interstitial Ag near the interface of amorphous Al2O3 on amorphous InGa3Zn2O8 (1.5 Å into the amorphous InGa3Zn2O8 from interface 2, bonded to 4 O at charge +3, bonded to 3 O + 1 Zn at charge +1) was studied in HISS (remark: one site in one model; includes a wider rearrangement of the stack; the defect moves or rebonds away from this site; not converged with the cell's size), where its Et − Ev (+3/+2), a-InGa3Zn2O8 equals 1.08 eV and its Et − Ev (+2/+1), a-InGa3Zn2O8 equals 1.31 eV.